Computed values

HSE06 hybrid DFT run on GaAl3O6 [P-1] finished: total magnetic moment per atom = 0.0 μB/atom
DFT (PBEsol) run on PdScO2 [R-3m] finished: D_calc = 5.95 g/cm3, energy relative to competing phases = 141 meV per atom, electronic DOS g(EF) = 0.14 per eV per atom